{"formula": "monoclinic gallia", "case": "substitutional Be impurity at the Ga site, charge +1, spin 1, on the Ga site with 4 O at a mean 1.84 Å, about C1 symmetry, nucleus: Ga with 6 O at 1.91 to 2.13 Å, 4.25 Å from the atom with the most spin", "xc": "HSE", "remark": "a lower, rearranged state exists; the isotropic part lacks core polarization", "principal value of A(⁶⁹Ga) closest to zero [MHz]": -15.7, "intermediate-magnitude principal value of the ⁶⁹Ga hyperfine tensor [MHz]": -15.9, "⁶⁹Ga principal hyperfine coupling constant (largest in magnitude) [MHz]": -16.3}
{"formula": "wurtzite GaN", "sg": "P63mc", "case": "Ge on Ga's site next to Li on Ga's site, charge +1, spin 1, about C1 symmetry, nucleus: Ga with 4 N at 1.93 to 1.95 Å, 3.88 Å from the atom with the most spin", "xc": "HSE", "remark": "the isotropic part lacks core polarization", "principal value of A(⁶⁹Ga) closest to zero [MHz]": -52.3, "intermediate-magnitude principal value of the ⁶⁹Ga hyperfine tensor [MHz]": -55.1, "⁶⁹Ga principal hyperfine coupling constant (largest in magnitude) [MHz]": -56.1}
{"formula": "GaAs (gallium(III) arsenide)", "case": "substitutional Si impurity at the Ga site neighboring a vacancy on the Ga sublattice, charge 0, spin 1, about C1 symmetry, nucleus: Ga with 4 As at 2.45 to 2.47 Å, 2.45 Å from the atom with the most spin", "xc": "HSE", "remark": "the ground state is unsure; the isotropic part lacks core polarization", "principal value of A(⁶⁹Ga) closest to zero [MHz]": -24.6, "intermediate-magnitude principal value of the ⁶⁹Ga hyperfine tensor [MHz]": -30.7, "⁶⁹Ga principal hyperfine coupling constant (largest in magnitude) [MHz]": -32.5}
{"formula": "GaP (gallium(III) phosphide)", "case": "substitutional Mg impurity at the Ga site neighboring a substitutional Mg impurity at the Ga site, charge -1, spin 1/2, about C2v symmetry, nucleus: Ga with 4 P at 2.35 to 2.37 Å, 5.97 Å from the atom with the most spin, mean of 2 alike", "xc": "HSE", "remark": "probably depends on the cell's size; rough, as it's sensitive to the k-mesh; the isotropic part lacks core polarization", "principal value of A(⁶⁹Ga) closest to zero [MHz]": -4.38, "intermediate-magnitude principal value of the ⁶⁹Ga hyperfine tensor [MHz]": -18.0, "⁶⁹Ga principal hyperfine coupling constant (largest in magnitude) [MHz]": -18.7}